Simulation summary

antiferrodistortive strontium titanium trioxide, Pd_Ti, charge -1, spin 1/2, about C1 symmetry, nucleus: Sr with 12 O at 2.56 to 2.90 Å, 3.39 Å from the atom with the most spin by DD-PBE0 on HSE06 geometries (remark: some of the distortion may be the host's own; the sign means little, as η is near 1) => ⁸⁷Sr QCC (eQV_zz/h) -12.6 MHz